First-principles data

NiSi2 (nickel disilicide) (No. 225), Ru_Si, on 1 of 16 sublattice sites by r2SCAN => lattice constant a 5.387 Å, mean distance from the doped site to its 4 nearest neighbours 2.457 Å, change in volume per atom -0.113 %
Ru2PtAg (No. 160), (11-20) surface, 5.4 Å thick by BEEF-vdW => calculated band gap 0.00 eV
Cu2AgSn3Sb3 (R3) by optB88-vdW => volume 24.6 Å³ per atom
ScTiIrNi (No. 216), (110) surface, 4.4 Å thick by rMS-RPBEl (remark: doubtful: it includes the strain energy of another functional's geometry) => surface energy 1.43 J/m²
ordered Mg0.125Hg0.25Zn0.625S (No. 156), Sb_Zn (site 4 of 5), on 1 of 15 sublattice sites by PBEsol => substitution energy 2.90 eV
YRuO4 (No. 14), (001) surface, 10.8 Å thick by HSE06 => work function 4.85 eV
ordered Sc0.6Ga0.2Al0.2N (No. 44), (010) surface, 6.6 Å thick by r2SCAN => electron affinity 2.88 eV
PtIn5 (I4/mcm), neutral Pt vacancy, 24-atom cell, Pt-rich by r2SCAN+SOC (remark: doubtful: it includes the strain energy of another functional's geometry) => defect formation energy 1.91 eV
RbCoBiCl6 (No. 149) by HSE06 => volume 32.5 Å³ per atom
Sr2CaPt4Ga3 (No. 21), Ni_Pt (site 3 of 3), on 1 of 12 sublattice sites by HSE06 => substitution energy 1.96 eV
NbMoW2 (No. 44) by r2SCAN => density 14.20 g/cm³, mean distance to the nearest neighbour 2.750 Å, lattice constant a 3.192 Å, lattice constant b 4.520 Å, lattice constant c 18.05 Å, mean distance from Mo to its 8 nearest neighbours 2.765 Å
Co3Al (No. 187), (11-20) surface, 6.4 Å thick by PBEsol => surface energy 2.33 J/m²
TiMoSe3Te (No. 156), Te_Se (q = 0) (site 3 of 3), 24-atom supercell, elemental reference states by HSE06+D3(BJ) (remark: doubtful: it includes the strain energy of another functional's geometry) => defect formation energy 0.61 eV
Ga4Al3As4Sb3 (P1), C substituting for As (site 3 of 4), 1 in 8 by PBEsol => calculated gap between filled and empty levels 0.000 eV
TaW (No. 227) by r2SCAN+rVV10 => volume 16.6 Å³ per atom
MgZn2Al3Sb3Te3 (No. 8) by r2SCAN => energy of mixing from ZnAlSbTe and MgAlSbTe in the R3m structure 1.914 meV/atom
MgNi2AsO6 (R3), Te substituting for As, 1 in 4 by HSE06 (remark: doubtful: the cell isn't fully relaxed) => density of states within about 0.4 eV of the Fermi level 0.001 states/eV per atom, net spin moment of the cell 13 μB, largest spin moment on one atom 1.729 μB
VNiPtSi3 (No. 24) by AM05 (remark: doubtful: it includes the strain energy of another functional's geometry) => energy of formation -0.43 eV per atom
ScZn2Ga2 (I4/mmm) by PBEsol => volume 16.5 Å³ per atom
Ti2TaMn (No. 123) by MACE-MPA-0 (machine-learned potential) => bulk modulus 177 GPa
PdNiCuIn2 (P3m1) by MACE-MPA-0 (machine-learned potential) => bulk modulus 91 GPa
Au6In2Sn (No. 12), (010) surface, 8.0 Å thick by HISS (remark: doubtful: it includes the strain energy of another functional's geometry) => surface energy 0.32 J/m²
Ga4Al2P5As (No. 156), V_Ga (q = 0) (site 1 of 4), simulation box of 36 atoms by PBEsol => calculated gap between filled and empty levels 0.000 eV
Pt2AuZn6 (No. 12), (100) surface, 8.1 Å thick by HSE06 => work function 4.37 eV
Ti2W2N3 (No. 139), W_i (q = 0), 35-atom supercell, elemental reference states by PBEsol => defect formation energy 9.76 eV
SrMg2Cu2Sn2 (R-3m), (11-20) surface, 11.2 Å film by HSE06 => calculated band gap 0.00 eV
Ba2AgZn4Al3 (P-4m2), Pb substituting for Ag, 1 in 4 by SOGGA11 => density of states within about 0.4 eV of the Fermi level 0.515 states/eV per atom
FeAuSb4 (P21/c), (010) surface, 12.8 Å film by LDA (remark: doubtful: it includes the strain energy of another functional's geometry) => surface energy 0.80 J/m²
ordered BiSbS1.5Te1.5 (No. 12), V_Te (q = 0) (6-fold site), simulation box of 30 atoms by HSE06+D3(BJ) => calculated widest gap near the Fermi level 0.321 eV, calculated gap between filled and empty levels 0.000 eV
Zn6S5Te (No. 5) by HSE06 => energy of formation -0.88 eV per atom
CdSn7O8 (P4mm), Sb substituting for Sn (site 1 of 7), 1 in 14 by rVV10 => density of states within about 0.4 eV of the Fermi level 0.122 states/eV per atom
Os3Pd4 (No. 12) by LDA => density of states within about 0.4 eV of the Fermi level 1.014 states/eV per atom